Calculated properties

AgAu6Ge (P4/mmm); r2SCAN; number of 4p electrons per germanium atom in filled states 2.8; DOS-weighted average of E − EF over occupied Ge 4p states -4.07 eV
InTiSnCl6 (C2); r²SCAN+U+rVV10; number of 5s electrons per indium atom in filled states 1.9; band center ε_5s − E_VBM of occupied In states -2.50 eV; number of 5p electrons per indium atom in filled states 0.7; number of 3d electrons per titanium atom in filled states 2.4; band center ε_3d − E_VBM of occupied Ti states -2.63 eV; number of 5s electrons per tin atom in filled states 1.9
Ta4NiIr (I422); r2SCAN; plasma frequency 3.19 eV; root-mean-square Fermi velocity 2.65 ×10⁵ m/s; product of electrical resistivity ρ and carrier mean free path λ 14.2 ×10⁻¹⁶ Ω m²; smallest principal plasma frequency 3.07 eV; largest principal plasma frequency 3.43 eV; resistivity × MFP along the best axis 13.0 ×10⁻¹⁶ Ω m²
Rb2MgPd2O6 (C2/m); r²SCAN shifted to the HSE06 gap; long-wavelength index of refraction 2.24; electronic dielectric constant 5.00; index of refraction at 589 nm 2.37; long-wavelength refractive-index anisotropy 0.307; birefringence (λ = 589 nm) 0.380; νd 11